Q: What does r2SCAN meta-GGA give for monoclinic Ba3Bi2(PO4)4 (C2/c)?
A: The per-axis rms displacement of Ba atoms from equilibrium at 298 K is 0.099 Å, the per-axis rms displacement of Bi atoms from equilibrium at 298 K is 0.099 Å, the per-axis rms displacement of P atoms from equilibrium at 298 K is 0.089 Å and the per-axis rms displacement of O atoms from equilibrium at 298 K is 0.120 Å.

Q: What does r²SCAN+rVV10 give for monoclinic Na3Y2ScSe6 (C2/m)?
A: The per-axis rms displacement of Na atoms from equilibrium at 298 K is 0.134 Å, the per-axis rms displacement of Y atoms from equilibrium at 298 K is 0.092 Å, the per-axis rms displacement of Sc atoms from equilibrium at 298 K is 0.095 Å and the per-axis rms displacement of Se atoms from equilibrium at 298 K is 0.093 Å.